hexagonal W<sub>2</sub>Cr<sub>2</sub>CN<sub>3</sub> [P-6m2, hexagonal]
functional: PET-OMat-S (machine-learned potential)
bulk modulus B: 335 GPa

cubic Cs<sub>2</sub>ScAgF<sub>6</sub> [Fm-3m, cubic]
functional: HSE06
formation energy: -3.11 eV atom⁻¹

cubic HfNiPdSn [F-43m, cubic]
functional: r²SCAN+rVV10
calculated band-gap energy: 0.00 eV

(10-10) trigonal Au<sub>5</sub>CuSn<sub>6</sub> surface [P-31m, trigonal], d<sub>slab</sub> = 12.9 Å
functional: r2SCAN
mean nearest-neighbor separation: 2.723 angstrom
film thickness (nucleus to nucleus): 10.64 angstrom
minimum nearest-neighbour distance: 2.683 angstrom

triclinic Ca<sub>2</sub>AlGeP [P-1, triclinic], Si substituting for Al (Si<sub>Al</sub>), substituted fraction x = 1/6
functional: r²SCAN+SOC
calculated HOMO-LUMO gap: 0.000 eV

(11-20) trigonal Cs<sub>3</sub>RbNa<sub>2</sub>As<sub>2</sub> surface [P3m1, trigonal], d<sub>slab</sub> = 5.4 Å
functional: PBEsol
ionization potential: 2.03 eV

(1 1 0) tetragonal Mg<sub>2</sub>La<sub>3</sub>In surface [P4/mmm, tetragonal], d<sub>slab</sub> = 13.8 Å
functional: r²SCAN+SOC
calculated band-gap energy: 0.00 eV

hexagonal Hf<sub>3</sub>Cu<sub>4</sub>Si<sub>2</sub> [P-62m, hexagonal], neutral Si vacancy defect (v<sub>Si</sub>), 27-site supercell
functional: SOGGA11
electronic density of states near the Fermi level (within about 0.4 eV): 0.467 states/eV per atom

(1 0 0) orthorhombic HfAu<sub>4</sub>Ga surface [Cmmm, orthorhombic], d<sub>slab</sub> = 9.8 Å
functional: SevenNet-l3i5 (machine-learned potential)
γ<sub>surf</sub>: 0.60 J/m^2

tetragonal Nb<sub>5</sub>Se<sub>4</sub> [I4/m, tetragonal], Re substituting for Nb (Re<sub>Nb</sub>) (7-fold site), substituted fraction x = 1/15
functional: PBEsol
electronic density of states near the Fermi level (within about 0.4 eV): 0.573 states/eV per atom

(0 0 1) orthorhombic Nb surface [Cccm, orthorhombic], d<sub>slab</sub> = 21.6 Å
functional: GAM
work function φ: 4.41 eV
measured: Nb (bcc, Im-3m): work function = 4.02 eV (single crystal, (001) face)

Pd<sub>7</sub>Ni<sub>5</sub>, (100) thin film, around 11 angstroms thick, outermost nickel swapped out for cobalt
functional: r2SCAN
electronic density of states near the Fermi level (within about 0.2 eV): 0.839 states/eV per atom
spin polarization ratio near the Fermi energy: -60.24 %
largest local spin magnetic moment μ<sub>spin</sub>: 2.247 Bohr magnetons